First-principles data

amorphous 1:1:4 indium-gallium-zinc oxide, Ga atom (bonded to 4 O; 3.80 Å from the defect) at an O vacancy holding one H (charge -1; as H on metal; the missing O was bonded to 1 In and 2 Zn; nearest metals Zn at 1.6 Å, Zn at 1.8 Å, In at 1.8 Å, In at 2.8 Å and Zn at 2.8 Å)
functional: DFT (r2SCAN)
remark: not checked against measurements; a learned potential made the glass; metals trap two of the electrons, and in HSE06 such forms are almost never as stable as charge +1; without the cell's charged background, about 0.2 eV higher per unit of positive charge; with the core hole its sign may differ
initial-state Ga 1s binding-energy shift (relative to its element's mean in the defect-free film): 0.11 eV
initial-state Ga 1s binding-energy shift (relative to the same atom without the defect): 0.07 eV

amorphous Ga-Zn oxide (Ga:Zn = 1:1), O atom (bonded to 2 Ga and 1 Zn; 1.81 Å from the defect) at an O vacancy holding two H (charge +2; as one H on metal and a hydroxyl; the missing O was bonded to 2 Ga and 1 Zn; nearest metals Ga at 1.8 Å, Zn at 2.2 Å, Ga at 2.9 Å, Zn at 3.1 Å and Ga at 3.2 Å)
functional: LAK on r²SCAN geometries
remark: such values missed their lab check; a learned potential made the glass
quadrupole coupling C_Q of ¹⁷O: 4.51 MHz

hydroxylated α-Al2O3(0001) surface with 15.3 bridging OH groups per nm², Cl atom (in Cl4W; bonded to W; accepting 2 H bonds from O; one of 4 alike) of the adsorbed product of the step O-H* + WCl5 → O-WCl4* + HCl, surface concentration Γ = 0.73 nm⁻²
functional: PBEsol ΔSCF on r²SCAN+rVV10 geometries
remark: its lab check passed, but had no case like this; the product may have lower forms
core-level Cl 2p3/2 binding energy (from the vacuum level of the adsorbate-free surface, calibrated to one measured line): 203.36 eV

SiH3SiHSiH3* on Ni/Si-terminated NiSi(111) bearing 1.9 pre-adsorbed N,N′-dimethylacetamidinate (Me-amd) ligands per nm², 1.54 nm² cell, Me-amd: N,N'-dimethylacetamidinate
functional: r²SCAN+rVV10//rev-vdW-DF2
remark: the same calculation in rev-vdW-DF2 missed its lab check on clean surfaces; the layer rearranges into a higher form than its reference, and a lower one may exist; the search may have missed a lower arrangement of the layer
formation energy (against SiH4(g) and H2(g)): -0.96 eV

a shorted capacitor of polar (Pca21) Hf0.5Zr0.5O2 (111) between Ir(111) electrodes, 6 cation planes thick, ordered alloy, fcc Ir strained to fit the film, abrupt single-domain model, polarization counted from cubic fluorite, with 1 O added for each outermost cation at its top interface, polarized away from the top interface, at the interface that the polarization points toward
functional: r²SCAN+rVV10
remark: not checked against measurements
areal density of contacts from the film's O to the electrode's Ir: 6.6 per nm²
shortest length of contacts from the film's O to the electrode's Ir: 2.03 Å
mean length of contacts from the film's O to the electrode's Ir: 2.08 Å
areal density of contacts from the film's Zr to the electrode's Ir: 15.5 per nm²
shortest length of contacts from the film's Zr to the electrode's Ir: 2.94 Å
mean length of contacts from the film's Zr to the electrode's Ir: 3.36 Å

wurtzite ZnO in P63mc, Sn on Zn's site, net spin 0 μB at charge +2 and 1 μB at charge +1
functional: hybrid DFT (HSE06)
remark: such energies were too low in their lab check
vertical photoionization energy (electron release from charge +1): 0.72 eV
vertical emission energy if radiative (hole capture at charge +1): 1.82 eV

clean AlN(10-10) surface, ordered monolayer of the amine C4H11N (R-NH2 → RNH2*, R = butyl), 3.24 × 10¹⁴ molecules/cm², 1 per cell
functional: rev-vdW-DF2
remark: not checked against measurements; protons moved, so the layer isn't quite the equation's product
reaction energy per molecule (from the uncoated surface and the gas, negative if favourable): -2.77 eV
reaction energy per area (from the uncoated surface and the gas, negative if favourable): -9.0 eV/nm²

InGaZnO4 with an amorphous structure, Zn atom (neighbours O at 1.94, 2.01 and 2.04 Å; H at 1.68 Å; nearest metal In at 2.94 Å; 1.68 Å from the defect) at an O vacancy holding one H (charge -1; as H on metal; the missing O was bonded to 3 In and 1 Zn; nearest metals In at 1.7 Å, Zn at 1.7 Å, In at 2.1 Å, In at 2.5 Å and Ga at 3.6 Å)
functional: DFT (r2SCAN)
remark: not checked against measurements; a learned potential made the glass; it may ionize in a larger cell; metals trap two of the electrons, and in HSE06 such forms are almost never as stable as charge +1; without the cell's charged background, about 0.2 eV higher per unit of positive charge; with the core hole its sign may differ
initial-state Zn 1s binding-energy shift (relative to its element's mean in the defect-free film): 0.45 eV
initial-state Zn 1s binding-energy shift (relative to the same atom without the defect): 0.41 eV

SiH2I2* → SiH2I* + I* on a CoSi(100) slab (Co/Si-terminated) with a preadsorbed Cp coverage of 1.9 nm⁻², periodic surface cell of 1.56 square nanometres
functional: r²SCAN+rVV10//rev-vdW-DF2
remark: the same calculation in rev-vdW-DF2 missed its lab check on clean surfaces' barriers; the barrier may be too high, as the path starts above the reactants' lowest state; the slab's lower magnetic state isn't used
reverse activation barrier from the separately adsorbed products: 1.24 eV
energy of the transition state relative to the gas-phase reactant: -2.02 eV

baddeleyite-type hafnium(IV) oxide, O_i–Zr_Hf center, charge -1, spin 1/2, about C1 symmetry, nucleus: Zr with 8 O at 2.06 to 2.38 Å, part of the defect, 2.35 Å from the atom with the most spin
functional: DD-PBE0 on HSE06 geometries
remark: this charge is never the stable one
quadrupole coupling eQVzz/h of ⁹¹Zr: -35.2 MHz
net spin on the atom (in its Voronoi cell): -0.004 electrons

manganese substituted for silicon at the coincidence interface between silicon-terminated CoSi2(111) and ruthenium (0001), one solute per 0.86 nm² of interface, lattice-matched at 7:13 surface cells with a 5.2° twist, mismatch strain of 2% and 2% taken up by Ru
functional: DFT (r2SCAN)
remark: not checked against measurements; an idealized interface, with no sites tried inside the Ru
segregation energy from a substitutional site in bulk CoSi2 (negative if bound) (most stable site): -0.30 eV

the gas-phase protolysis MoO2(CH3O)Cl + CH3OH → MoO2(CH3O)2 + HCl
functional: ωB97M-V//ωB97X-D3(BJ)
Eckart tunneling factor at the highest transition state (100 °C): 1.3
Eckart tunneling factor at the highest transition state (200 °C): 1.2
Eckart tunneling factor at the highest transition state (300 °C): 1.1
Eckart tunneling factor at the highest transition state (400 °C): 1.1

tetragonal barium metatitanate in P4mm, No. 99, Mo_Ba, under the most favourable growth conditions for the dopant, Δμ_Mo = 0 eV and Δμ_Ba = -3.59 eV relative to the elemental phases
functional: r²SCAN with HSE06 band edges
remark: the perfect host is probably unstable at 0 K; not checked against measurements
formation energy with Fermi level at valence band top (charge +1): -0.49 eV

C_O + F near the interface of amorphous HfO2 on amorphous InGaZnO4, depth in a-InGaZnO4 = 0.9 Å, relative to interface 1
functional: HISS
remark: one site in one model; not checked against measurements
binding energy (positive if bound) relative to a free F atom (charge -1 before and after): 4.64 eV

uncovered, distorted (100) face of TaN in its cubic phase, Cl atom (bonded to Si, and to Ta of the surface; one of 3 alike) of intact adsorbed SiHCl3, surface concentration Γ = 0.65 nm⁻²
functional: RPBE ΔSCF on r²SCAN+rVV10 geometries
remark: its lab check passed, but had no case like this; the thin slab distorts; the surface is metastable, as it has a lower form; partly dissociated, with a bond stretched by over 18%; the slab is probably too thin, so it may be 0.4 eV off; at best metastable, as a reacted form is lower
core-level Cl 2p3/2 binding energy (from the Fermi level, calibrated to one measured line): 199.34 eV

4H-carborundum in P63mc, No. 186, Au_Si, 4H polytype, charge 0, spin 3/2, on the hexagonal site of Si, about C3v symmetry, nucleus: Au with 4 C at 2.12 to 2.13 Å, part of the defect and with the most spin
functional: hybrid DFT (HSE06)
remark: transition-metal guests' couplings missed their lab check; the orbital term is left out, and may be large
principal ¹⁹⁷Au hyperfine value (smallest in size): -75.9 MHz
principal ¹⁹⁷Au hyperfine value (middle in size): -75.9 MHz
principal ¹⁹⁷Au hyperfine value (largest in size): -76.3 MHz
core-polarization part of the isotropic ¹⁹⁷Au hyperfine coupling: -18.0 MHz

rutile tin(IV) oxide, Mn_Sn, charge 0, spin 3/2, about D2h symmetry, nucleus: Sn with 6 O at 2.06 to 2.09 Å, 3.69 Å from the atom with the most spin, mean of 4 alike
functional: PBEsol on HSE06 geometries
net spin on the atom (in its Voronoi cell): 0.002 electrons

gas-phase abstraction reaction of Si(CH3)4 with NH2 to give Si(CH2)(CH3)3 and NH3
functional: transition-state theory with Eckart tunneling on ωB97M-V//ωB97X-D3(BJ)
log10 of the rate constant in cm³ molecule⁻¹ s⁻¹ (100 °C, high-pressure limit): -16.3
log10 of the rate constant in cm³ molecule⁻¹ s⁻¹ (200 °C, high-pressure limit): -15.7
log10 of the rate constant in cm³ molecule⁻¹ s⁻¹ (300 °C, high-pressure limit): -15.1
log10 of the rate constant in cm³ molecule⁻¹ s⁻¹ (400 °C, high-pressure limit): -14.7

Al3Ir in P63/mmc, free-standing 0.77 nm thick (0001) film, 6 atomic layers, both faces Al-terminated and cut 1.32 Å above the next Al/Ir layer
functional: PBEsol on rescaled r²SCAN geometries
remark: not checked against measurements
excess energy over the bulk crystal (0 K): 0.393 eV/atom
excess energy per nominal surface area (0 K): 1.59 J/m²

clean TiN(100), Cl atom (bonded to Ti of the surface) of the adsorbed product of the step AlCl3 → AlCl2* + Cl*, surface concentration Γ = 0.86 nm⁻²
functional: r²SCAN ΔSCF on r²SCAN+rVV10 geometries
remark: its lab check passed, but had no case like this; the product may have lower forms
core-level Cl 2p3/2 binding energy (from the Fermi level, calibrated to one measured line): 197.98 eV

SiH3CH3 adsorbed on Si-terminated NbSi2(10-12) precovered with 9.1 Cl per nm², 1.53 nm² cell
functional: r²SCAN+rVV10//rev-vdW-DF2
remark: the same calculation in rev-vdW-DF2 missed its lab check on clean surfaces; the surface itself rearranges; an adsorbed state may be short-lived; the layer has a lower arrangement that the search missed; the search may have missed a lower arrangement of the layer; may include a further rebuilding of the surface
adsorption energy (negative if bound): -0.32 eV

tetragonal GaAlSb2 in P-4m2, No. 115, As_Al, ordered compound, μi set to the pure elements
functional: hybrid DFT (HSE06)
remark: not checked against measurements
formation energy with Fermi level in mid gap: 1.93 eV
most stable charge with Fermi level in mid gap: 1 e
formation energy with Fermi level at valence band top (charge +2): 1.16 eV
formation energy with Fermi level at valence band top (charge +1): 1.38 eV
formation energy with Fermi level at valence band top (charge 0): 1.99 eV

the gas-phase ligand exchange ZnH(C2H5) + SiH4 → ZnH2 + SiH3CH2CH3
functional: PBE0-D3(BJ)//ωB97X-D3(BJ)
remark: not checked against measurements
reaction enthalpy at 298 K: -21.5 kJ/mol

CH3CH2CH2CH_ads → CH3CH2CH2C_ads + H_ads on aluminum-terminated Ni2Al3(10-11)
functional: harmonic transition-state theory on rev-vdW-DF2
remark: this method missed its lab check on barriers
log10 of the forward rate constant in s⁻¹ (200 °C): 0.3
log10 of the forward rate constant in s⁻¹ (300 °C): 2.5
log10 of the forward rate constant in s⁻¹ (400 °C): 4.1
log10 of the backward rate constant in s⁻¹ (300 °C, per site at unit coverages): -2.2

outward H diffusion at NiAl(100) (Al-terminated), the least strongly bound of 10.6 H/nm² adsorbed atoms (7 per cell), the others staying on the surface, from its preferred site 2.15 to 4.3 Å below the surface up to its preferred site in the top 2.15 Å, without quantum tunnelling
functional: rev-vdW-DF2 + harmonic transition-state theory
remark: not checked against measurements
log10 of the rate constant in s⁻¹ (200 °C): 7.2
log10 of the rate constant in s⁻¹ (300 °C): 8.2
log10 of the rate constant in s⁻¹ (400 °C): 8.9

wurtzite ZnO with 16.7% Na and 16.7% Y on the cation sublattice, fully relaxed Zn32Na8Y8O48 supercell, one special quasi-random structure
functional: r²SCAN+rVV10
volume per cation site: 25.58 Å³
c/a ratio: 1.518
mean internal parameter u: 0.4009

gaseous Ni(C2Me2)(CO)2, name: (2-butyne)dicarbonylnickel
functional: G0W0@ωB97X-D3(BJ)//ωB97X-D3(BJ)
remark: not checked against measurements
binding energy of occupied level 19 (counted from the highest, with levels of like energy grouped): 25.0 eV
binding energy of occupied level 20 (counted from the highest, with levels of like energy grouped): 34.8 eV

monoclinic tungstia in P21/c, No. 14, As_O, 4e site, 2 × W at avg. 1.91 Å, all Δμ = 0 vs. the pure elements
functional: r²SCAN with HSE06 band edges
remark: a lower state may be missing; an unsure finite-size correction; not checked against measurements
formation energy with Fermi level in mid gap: -1.22 eV
most stable charge with Fermi level in mid gap: 7 e

amorphous Ga-Zn-O with Ga:Zn = 1:5, O atom (of a hydroxyl; neighbours Zn at 2.04 Å (which has 4 O), Zn at 2.12 Å (5 O), Zn at 2.34 Å (4 O); H at 0.995 Å; 1.0 Å from the defect) at interstitial H (charge -1; as a hydroxyl; nearest metals Zn at 2.3 Å, Zn at 2.4 Å, Zn at 2.5 Å, Ga at 2.5 Å and Zn at 2.7 Å)
functional: DFT (r2SCAN)
remark: not checked against measurements; a learned potential made the glass; metals trap two of the electrons, and in HSE06 such forms are almost never as stable as charge +1; includes a lasting rearrangement of the glass; without the cell's charged background, about 0.2 eV higher per unit of positive charge; with the core hole its sign may differ
initial-state O 1s binding-energy shift (relative to its element's mean in the defect-free film): 0.10 eV
initial-state O 1s binding-energy shift (relative to the same atom without the defect): 0.03 eV

TS2 structure on the Al–As cleavage pathway of Al(OH)2(H2O)-AsH2 (a molecular model of AlAs) reacting with HCl in water, 3 further explicit waters, etchant at 1 mol/L, its parts already together, direct path with no adduct; at this point: Al-Cl forms and Al-As breaks
functional: B3LYP-D4/C-PCM
Al-As distance (bond to the leaving group): 2.787 Å
magnitude of the imaginary frequency: 79 cm-1
Al-Cl distance (forming bond): 2.887 Å
angle between the forming bond and the bond to the leaving group: 74 degrees

wurtzite AlN with 25% Sr and 25% Ti on the cation sublattice, fully relaxed Al24Sr12Ti12N48 supercell, one special quasi-random structure
functional: HSE06 on r²SCAN+rVV10 geometries
remark: this method missed its lab check
calculated band gap (counting any defect levels): 2.4 eV

rutile titanium(IV) oxide, H_i–Mg_Ti center, charge 0, spin 1/2, about C1 symmetry, nucleus: O with 3 Ti at 1.93 to 1.98 Å, 2.69 Å from the atom with the most spin
functional: hybrid DFT (HSE06)
remark: this charge is never the stable one
isotropic ¹⁷O hyperfine coupling a: -3.95 MHz
axial ¹⁷O hyperfine coupling b (A∥ = a + 2b): -3.87 MHz
quadrupole coupling eQVzz/h of ¹⁷O: 1.72 MHz
field-gradient asymmetry η: 0.62
net spin on the atom (in its Voronoi cell): 0.020 electrons
net s spin on the atom (in its PAW sphere): 0.001 electrons